## orthorhombic HfSiO4 [Cmmm], (010) surface plane, 6.5 Å thick film
DFT (PBEsol) results
ionization energy: 7.35 eV

## orthorhombic YScAl3N5 [Imm2]
PET-MAD-S 1.6 (machine-learned potential) results
remark: doubtful: the cell and its end members may not have kept one structure
energy of mixing from YSc4N5 and YAl4N5 in the Immm structure: 73.08 meV/atom

## wurtzite SiC
DFT (PBE) results
remark: doubtful: it includes the strain energy of another functional's geometry
formation energy: -0.26 eV/atom
experiment: SiC (phase not stated): formation enthalpy = -0.325 eV/atom (298 K)

## wurtzite AlN [P63mc], (11-20) surface, 9.4 Å film
PBE+D3 results
calculated smallest direct gap: 3.042 eV
experiment: bulk AlN (2H, P63mc): band gap = 6.2 eV (direct)

## trigonal Al3N2As [P3m1], (11-20) surface plane, 6.5 Å thick film
DFT (PBEsol) results
surface energy: 0.69 J/m2

## NdOI [P4/nmm], sheet, 1 layer
HSE06 hybrid DFT results
net magnetic moment: 1.00 μB/atom

## ScY2AlO6 [P-6m2], (11-20) surface, 3.5 Å film
DFT (PBE) results
surface energy: 0.89 J/m2

## 2H-VS2, two-dimensional structure, layer count 1
PBE+D3(BJ) results
electron affinity: 5.90 eV